DFT results

| Crystal | Space group | Case | Functional | ΔH relative to I222 [meV/atom] |
|---|---|---|---|---|
| ordered In0.5Ga0.5Te | I4/mcm | P = 4 GPa, initial space group P4/ncc | SevenNet-l3i5 (machine-learned potential) | -49.27 |